Simulation summary

When monoclinic strontium aluminate is calculated with r²SCAN+rVV10, the magnetic moment per atom is 0.00 μ_B/atom. When C40 tantalum digermanide is calculated with DFT (r2SCAN), the magnetic moment per atom is 0.00 μ_B/atom. We ran DFT (r2SCAN) on O8SnTi3 (P2, #3) and found that its magnetic moment per atom is 0.00 μ_B/atom. We ran DFT (r2SCAN) on Zr2PbC (P63/mmc) and found that its magnetic moment per atom is 0.00 μ_B/atom. We ran DFT (r2SCAN) on δ′-Al3Li and found that its magnetic moment per atom is 0.00 μ_B/atom. We ran DFT (r2SCAN) on Mg3Se2S (Cc) and found that its magnetic moment per atom is 0.00 μ_B/atom. We ran DFT (r2SCAN) on HfZr3 (P63/mmc, #194) and found that its magnetic moment per atom is 0.00 μ_B/atom. We ran DFT (r2SCAN) on CoGe4Mn4Ni3 (Pm, #6) (remark: the magnetic order is undecided) and found that its magnetic moment per atom is 0.00 μ_B/atom. When Ag3Al (Pm-3m, #221) is calculated with DFT (r2SCAN), the magnetic moment per atom is 0.00 μ_B/atom. When CoLuSn (Pnma, #62) is calculated with DFT (r2SCAN), the magnetic moment per atom is 0.00 μ_B/atom. We ran DFT (r2SCAN) on Al3Co2Fe3 (R3m, #160) and found that its magnetic moment per atom is 0.00 μ_B/atom. When C2GaHf3 (P63/mmc, #194) is calculated with DFT (r2SCAN), the magnetic moment per atom is 0.00 μ_B/atom. When 1T-niobium ditelluride is calculated with r²SCAN+rVV10 (remark: the magnetic order is undecided), the magnetic moment per atom is 0.00 μ_B/atom. When Ni3Si2Zn (P1, #1) is calculated with DFT (r2SCAN), the magnetic moment per atom is 0.00 μ_B/atom. We ran r²SCAN+rVV10 on As3Ga4Sb (P-43m, #215) and found that its magnetic moment per atom is 0.00 μ_B/atom. We ran DFT (r2SCAN) on Ni9Si2Sn (P4/mmm, #123) (remark: the magnetic order is undecided) and found that its magnetic moment per atom is 0.04 μ_B/atom. We ran r²SCAN+rVV10 on BaS3Sn (Pnma, #62) and found that its magnetic moment per atom is 0.00 μ_B/atom. When LiCo3Ga4 (Im-3m) is calculated with DFT (r2SCAN), the magnetic moment per atom is 0.00 μ_B/atom. When AlAuZn (Fddd, #70) is calculated with DFT (r2SCAN), the magnetic moment per atom is 0.00 μ_B/atom. We ran r²SCAN+rVV10 on Pb5SeTe4 (I4/mmm, #139) and found that its magnetic moment per atom is 0.00 μ_B/atom. When AgAl2CuTe4 (I-4, #82) is calculated with DFT (r2SCAN), the magnetic moment per atom is 0.00 μ_B/atom. When sodalite-type Al6Cd4O12Te is calculated with DFT (r2SCAN), the magnetic moment per atom is 0.00 μ_B/atom. We ran DFT (r2SCAN) on monoclinic zinc tungstate and found that its magnetic moment per atom is 0.00 μ_B/atom. When Cs2GeO2Se (P-1, #2) is calculated with r²SCAN+rVV10, the magnetic moment per atom is 0.00 μ_B/atom.